Calculated properties

monoclinic GaAlO3 (space group #12), (100) surface, 17.5 Å film / DFT (PBEsol) / electron affinity 3.7 eV
KI (space group Pm-3m), (110) surface, 9.2 Å film / PBE+D4 / electron affinity 2.0 eV; vs experiment: KI (Fm-3m): electron affinity 1.1 eV
SbGaSe2Te (space group #160), two-dimensional (2D) nanosheet, 1 layer / PBEsol+D3 (remark: doubtful) / electron affinity 4.4 eV
SnBiSbTe4 (space group #160), two-dimensional (2D) nanosheet, 2 layers / HSE06 hybrid DFT (remark: doubtful) / electron affinity 4.3 eV
rutile SnO2 (space group P42/mnm), (001) surface, 9.6 Å film / SCAN / electron affinity 5.9 eV; vs experiment: SnO2 (P42/mnm): electron affinity 4.3 eV
MgV2O6 (space group C2/m), (110) surface, 6.5 Å film / DFT (PBEsol) / electron affinity 4.9 eV
alpha-CsCl (space group Pm-3m), (110) surface, 14.1 Å film / PBE+D4 / electron affinity 1.0 eV
Cd2SSe (space group R-3m), (11-20) surface, 7.9 Å film / DFT-LDA / electron affinity 5.4 eV
tetragonal hafnia, (100) surface, 8.9 Å film / HSE06@PBE / electron affinity 1.4 eV; vs experiment: HfO2 (phase not stated): electron affinity 2.7 eV
K4ZnP2 (space group R-3m), (11-20) surface, 8.5 Å film / DFT-LDA / electron affinity 2.8 eV
stishovite (silicon dioxide), (001) surface, 8.1 Å film / DFT (PBEsol) / electron affinity 4.3 eV; vs experiment: SiO2 (phase not stated): electron affinity 0.9 eV
HfZrO4, (010) film, about 7 Å thick ({100} on the underlying tetragonal axes), with Se for the outermost O / revTPSS / electron affinity 4.3 eV